Calculated properties

Q: What does rev-vdW-DF2 give for the reaction Ru(C2H5)* → Ru* + C2H5* on Ru(10-11) (remark: this method puts whole depositions too far uphill)?
A: The reaction energy with each species adsorbed separately is 0.06 eV.

Task: estimate the harmonic transition-state theory on optB88-vdW//rev-vdW-DF2 result for *CH3OH → *CH2OH + *H on Mo(110) predosed with fluorine to 10.7 atoms nm⁻² (1.12 nm² cell) (remark: the same calculation in rev-vdW-DF2 missed its lab check on clean surfaces' barriers; the layer rearranges into a higher form than its reference, and a lower one may exist; the layer has a lower arrangement that the search missed; the barrier may be too high, as the path starts above the reactants' lowest state; counts from the reactant's rearranged layer; the top may be too high, as its layer is in a higher form than the reactant's).
Answer: common logarithm of the rate constant of the back reaction in s⁻¹ per site, at 300 °C and unit coverages 3.4

Task: estimate the PBEsol ΔSCF on r2SCAN+rVV10 geometries result for a Hf atom (in Br3Hf; bonded to 3 Br, and to 3 O of the surface) of the adsorbed product of the step O-H* + HfBr4 → O-HfBr3* + HBr on hydroxylated (-111) surface of monoclinic HfO2 with 2.3 terminal and 2.3 bridging OH groups per nm² (coverage 0.76 per nm²) (remark: its lab check passed, but had no case like this; the product may have lower forms; less sure for a transition metal in a compound).
Answer: XPS chemical shift of Hf 4f7/2 from the substrate component 0.46 eV

Task: estimate the DD-PBE0 result for O-site vacancy in 2:1 In:Ga amorphous oxide (cation atomic ratio) (180-atom sample no. 8) (remark: a learned potential made the glass; not checked against measurements; the highest saddle's energy is only estimated).
Answer: long-range diffusion barrier relative to the most stable site, q = +2 1.29 eV

Task: estimate the PBEsol + Boltzmann transport with a constant mean free path result for D019 MoRh3 (P6_3/mmc) (r2SCAN structure) (remark: the same calculation in r2SCAN missed its lab check).
Answer: apparent carrier concentration from the magnitude of the mean Hall coefficient at 295 K 6.73 ×10²² cm⁻³ and μ_Hall/ℓ (T = 295 K, MFP ℓ in nm) 1.03 cm2/V·s

Q: What does HSE06 (relaxed in HSE06) + transition-state theory with r2SCAN prefactors give for interstitial H in amorphous Ga-Zn oxide (Ga:Zn = 2:1) (168-atom sample no. 7) (remark: a learned potential made the glass; the activation energy is too high, to judge by measurements)?
A: The Ea of defect diffusion in charge state +1, 100–400 °C is 1.14 eV and the log D0 (base 10, D0 in cm²/s) from the Arrhenius relation D = D0 exp(-Ea/kT), q = +1, 100 to 400 °C is -1.7.

Task: estimate the r2SCAN on r2SCAN+rVV10 geometries result for an O atom (bonded to C; one of 3 alike) of intact adsorbed Mo(CO)6 on bare Co(0001) slab (coverage 1.19 per nm²) (remark: at best metastable, as a reacted form is lower).
Answer: ground-state partial charge on O from Bader analysis -1.13 e and max–min spread in initial-state O 1s chemical shifts among like atoms 0.20 eV

Q: What does optB88-vdW//rev-vdW-DF2 give for an overlayer of CO on the Mo/N-terminated (001) surface of β-Mo2N (1.08 nm² cell) (remark: not checked against measurements; a forced packing, past saturation)?
A: The average adsorption energy per adsorbate at a coverage of 15.7 nm⁻² (negative if bound) is -0.94 eV.

Q: What does r2SCAN on r2SCAN+rVV10 geometries give for one H2 molecule in borosilicate glass with a 4:15 molar ratio of boron to silicon (model composition Si30B8O72) (at one cell's bottleneck, in a ring of 8 Si, 2 B and 10 O atoms, centred 2.05 Å from the nearest atom of the undisturbed glass, closest contact H to O 2.27 Å) (remark: not checked against measurements; the glass is a bond-switching model)?
A: The overall permeation barrier along the optimal minimum-energy path (MEP) through the glass, referenced to the isolated gas species is 0.52 eV and the ETS − E_min for diffusion (TS: highest point of the easiest path through the glass, min: lowest-energy site) is 0.58 eV.

Q: What does HSE06 on r2SCAN geometries give for an O atom (bonded to 1 In and 2 Ga; 2.95 Å from the defect) at an O vacancy holding one H (charge -1; as H on metal; the missing O was bonded to 2 In and 1 Ga; nearest metals Ga at 1.7 Å, In at 2.6 Å, Ga at 3.2 Å, Zn at 3.3 Å and In at 3.5 Å) in amorphous InGaZnO4 with a low mass density of 4.75 g cm⁻³ (remark: such values missed their lab check; a learned potential made the glass; it may ionize in a larger cell; metals trap two of the electrons, and in HSE06 such forms are almost never as stable as charge +1)?
A: The ¹⁷O quadrupolar coupling constant C_Q is 5.74 MHz.

Q: What does ωB97M-V/SMD//B3LYP-D4 with no outer waters give for aqueous [Ru(C6H5N3)(OH)(H2O)4]²⁺ (octahedral, doublet, ligand bound by 1 ring N, protonated at ring N; ligand, in any protonation state: benzotriazole)?
A: The HOMO energy is -9.112 eV, the E(LUMO) (may correspond to a diffuse state) is -0.853 eV, the continuum solvation free energy ΔG_solv is -831.9 kJ/mol and the electric dipole moment μ (centre-of-mass origin) is 10.56 D.

Q: What does transition-state theory on r2SCAN+rVV10 give for the reaction [C4H12NSi]* + Ru(tmm)(CO)3 → [C4H12NSi]Ru(tmm)(CO)2* + CO (Ru(tmm)(CO)3 = tricarbonyl(trimethylenemethane)ruthenium) at a full inhibitor layer of bis(dimethylamino)dimethylsilane (bound by SiMe2(NMe2)2 + H* → SiC4H12N* + C2H7N; 1.8 per nm²) on amorphous Al2O3 film surface with an areal OH density of 7.2/nm² (1.11 nm² cell, gas at 10 Pa) (remark: not checked against measurements; an unconfirmed saddle; one patch of a glass that a learned potential made; the slab has a lower form; with estimated vibrations)?
A: The kB T² d ln k/dT for the reaction from the adsorbed state at 250 °C is 2.01 eV, the log10 of the frequency factor for reaction of the adsorbed molecule in s⁻¹ at 250 °C is 12.0, the log k (base 10, k in s⁻¹) for the surface reaction from the adsorbed state at 250 °C is -7.4, the log10 of the rate constant of the reverse reaction in s⁻¹ at 250 °C is 6.1 and the log10 of the reactive sticking probability at 250 °C is -20.8.

Task: estimate the B2GP-PLYP-D3(BJ)//ωB97X-D3(BJ) result for the gas-phase ion-pair formation e⁻ + ScCl2(NCO) → ScCl2⁺ + NCO⁻ + e⁻ (remark: not checked against measurements).
Answer: thermochemical threshold Eth(0 K) 8.93 eV

Q: What does RPBE on rescaled r2SCAN geometries give for a free-standing [111] nanowire (d = 0.48 nm) of Cu (Fm-3m) (10 atoms per repeat, 300 K, current along the wire) (remark: not checked against measurements; partly reconstructed from the ideal cut)?
A: The Sharvin conductance at a Fermi-level offset of -0.2 eV is 3.00 G₀, the Sharvin conductance at a Fermi-level offset of -0.1 eV is 3.00 G₀, the Sharvin conductance at a Fermi-level offset of +0.1 eV is 3.00 G₀ and the Sharvin conductance at a Fermi-level offset of +0.2 eV is 2.95 G₀.

Task: estimate the binary-encounter-Bethe (BEB) theory on Hartree-Fock orbitals with an ωB97M-V threshold result for gaseous CF3CH2 (name: 2,2,2-trifluoroethyl radical) (remark: not checked against measurements).
Answer: Maxwellian EII rate coefficient at kT_e = 2 eV 4e-17 m³/s, Maxwellian EII rate coefficient at kT_e = 3 eV 3.9e-16 m³/s, Maxwellian EII rate coefficient at kT_e = 5 eV 3.5e-15 m³/s and Maxwellian EII rate coefficient at kT_e = 10 eV 2.6e-14 m³/s

Task: estimate the r2SCAN + spin-orbit coupling + Boltzmann transport with a constant relaxation time result for Pt5CdP (P4/mmm) (r2SCAN structure) (remark: the same calculation in r2SCAN missed its lab check on Hall coefficients for a constant mean free path; a component's sign depends on the scattering that is assumed).
Answer: normal Hall coefficient at 295 K (low field along a, negative for n-type conduction) 3.99 ×10⁻¹⁰ m³/C, low-field ordinary Hall coefficient RH at 295 K for B ∥ c -0.672 ×10⁻¹⁰ m³/C and orientation-averaged normal Hall coefficient at 295 K (low field, negative for n-type conduction) 2.44 ×10⁻¹⁰ m³/C

Q: What does r2SCAN+rVV10 give for P42/nmc-phase Hf0.75Zr0.25O2 whose cation sites are 6.25% Sr and whose O sites are 3.12% vacant, the vacancies compensating the dopant (stress-free, one quasi-random Hf23Zr7Sr2O62 cell) (remark: the tetragonal cell is distorted, and is tetragonal only on average)?
A: The V/N_cation is 33.64 Å3.

Q: What does GGA-PBEsol give for monoclinic (P21/c) HfO2 with Sc on 6.25% of the cation sites and compensating vacancies on 1.56% of the O sites (clamped to the polar phase's (001) plane at +3% biaxial strain, in its own lowest orientation, one quasi-random Hf30Sc2O63 cell) (remark: not checked against measurements)?
A: The short lattice constant of the pseudocubic cell is 5.078 Å, the intermediate-length cell edge in the pseudocubic setting is 5.168 Å and the longest edge of the pseudocubic cell is 5.378 Å.

Q: What does HSE give for an O vacancy with 2 added F near the a-SiO2/a-InGaZnO4 interface (model 2) (5.7 Å into the amorphous SiO2 from interface 1) (remark: one site in one model)?
A: The total spin magnetization in charge state 0 is 0.00 Bohr magnetons.

Q: What does LAK on r2SCAN geometries give for an O atom (bonded to 1 In and 3 Zn; 2.96 Å from the defect) at interstitial H (charge -1; as a hydroxyl; nearest metals Ga at 2.5 Å, In at 2.5 Å, In at 2.6 Å, In at 2.7 Å and Zn at 2.8 Å) in amorphous In-Ga-Zn-O (In:Ga:Zn = 1:1:4) (remark: such values missed their lab check; a learned potential made the glass; it may ionize in a larger cell; metals trap two of the electrons, and in HSE06 such forms are almost never as stable as charge +1; includes a lasting rearrangement of the glass; the sign means little, as η is near 1)?
A: The ¹⁷O quadrupolar coupling constant C_Q is 1.10 MHz.

Q: What does r2SCAN ΔSCF give for a P-on-Ga antisite in 3C-GaP (charge +2, atom: P with 4 P at 2.24 Å, part of the defect) (remark: such values missed their lab check, which had only other elements)?
A: The P 2p BE shift due to initial-state effects, relative to the perfect lattice is 3.63 eV.

Task: estimate the HSE06 (relaxed in HSE06) result for O_i in a-In-Ga-Zn-O (In:Ga:Zn = 1:1:2) (at a site where it rests at charge 0 as a peroxide ion, with O bonded to Ga at 2.13 Å, Zn at 2.16 Å, In at 2.22 Å, and O bonded to Ga at 1.91 Å, Zn at 2.10 Å, Zn at 2.11 Å, Fermi level at the conduction band minimum, against ½O2) (remark: a learned potential made the glass; not checked against measurements, and a related check on crystals missed; one site in one model; includes a lasting rearrangement of the glass).
Answer: formation energy of the defect in the -2 charge state -0.62 eV

Task: estimate the HSE06 on r2SCAN geometries result for a Zn atom (neighbours O at 1.94, 1.95 and 2.08 Å; H at 1.70 Å; nearest metal Zn at 2.75 Å; 1.7 Å from the defect) at interstitial H (charge -1; as H on metal; nearest metals Zn at 1.7 Å, In at 1.8 Å, In at 2.4 Å, In at 3.1 Å and Zn at 3.6 Å) in amorphous In-Ga-Zn-O (In:Ga:Zn = 2:1:2) (remark: such values missed their lab check; a learned potential made the glass; usually not the lowest form at this charge).
Answer: C_Q(⁶⁷Zn) -22.7 MHz and asymmetry parameter η of the electric field gradient tensor 0.62

Q: What does rev-vdW-DF2//r2SCAN+rVV10 give for surface-fluorinated bixbyite In2O3(111) (3.4 × 10¹⁴ bridging F/cm²) after HF uptake of 0.6 × 10¹⁴ cm⁻² (1.78 nm² cell)?
A: The vacuum level offset between the modified and unmodified surfaces (modified minus unmodified), referenced to the bulk-like region of the slab is -0.15 eV.

Task: estimate the rev-vdW-DF2 result for Ni adatom on a freestanding GaSe monolayer (remark: the same atoms are lower as another defect; not checked against measurements).
Answer: binding energy of the free neutral atom to the sheet (positive if bound) 2.75 eV

Task: estimate the HSE06 + Boltzmann transport with a constant mean free path result for Zr5Rh2In4 (Pbam) (r2SCAN structure, axes c < a < b) (remark: the same calculation in r2SCAN missed its lab check; so anisotropic that a polycrystal's value can lie far from the mean).
Answer: apparent carrier concentration from the magnitude of the mean Hall coefficient at 295 K 0.201 ×10²² cm⁻³

Task: estimate the rev-vdW-DF2 result for the band of the scissor of CH2 bonded to C and N (mixed with the antisymmetric deformation of CH3 bonded to C; the lower in wavenumber of 2 such; one mode per cell) at the reacting site before the step O-H* + O-Hf(NEtMe)3* → (O)2Hf(NEtMe)2* + HNEtMe (earlier: Hf(NEtMe)4 binds at O-H and loses NEtMe as HNEtMe) on amorphous SiO2 with 4.1 OH per nm² (1.5 nm² cell) (remark: such values missed their lab check in r2SCAN+rVV10; one small patch, and a learned potential made the glass).
Answer: band position (harmonic approximation) 1420 cm-1

Task: estimate the scalar-relativistic Hartree-Fock result for the isolated neutral Mg–Br diatomic system (lowest electronic state found, relative to the separate atoms) (remark: not checked against measurements).
Answer: interaction energy ΔE_int at 0.5 Å 872.9 eV, interaction energy ΔE_int at 0.7 Å 298.4 eV, interaction energy ΔE_int at 0.8 Å 180.9 eV, interaction energy ΔE_int at 0.9 Å 115.6 eV, interaction energy ΔE_int at 1 Å 77.44 eV and interaction energy ΔE_int at 1.1 Å 53.54 eV

Task: estimate the scalar-relativistic r2SCAN result for an isolated pair of neutral V and Y atoms (lowest electronic state found, spin-unrestricted).
Answer: expectation value of S² at a separation of 2 Å 2.21 and expectation value of S² at a separation of 2.2 Å 6.55

Q: What does HSE give for F on O's site next to a vacancy of N in Si2N2O (Cmc21) (charge -1, spin 1/2, about C1 symmetry, nucleus: N with 3 Si at 1.69 to 1.82 Å, 1.82 Å from the atom with the most spin)?
A: The PAW-sphere p spin population of the atom is 0.024 electrons.

Q: What does r2SCAN+rVV10 give for the noncentrosymmetric orthorhombic Pca2₁ polymorph of Hf0.5Zr0.5O2 ((101) film at 0% biaxial strain, one quasi-random Hf16Zr16O64 cell, single domain, axis 1 the long one and 3 along the polarization as counted from fluorite) (remark: not checked against measurements)?
A: The second-order elastic constant C44 is 94 GPa, the second-order elastic constant C55 is 95 GPa and the second-order elastic constant C66 is 135 GPa.

Q: What does r2SCAN-D4/SMD//B3LYP-D4 with 12 explicit outer waters give for [TiF5(OH)]2- + HF = [TiF6]2- + H2O (aqueous) (remark: not checked against measurements, and ωB97M-V/SMD's mean absolute error on binding constants is 1.8 log units)?
A: The logarithmic equilibrium constant log K at 25 °C is 4.9.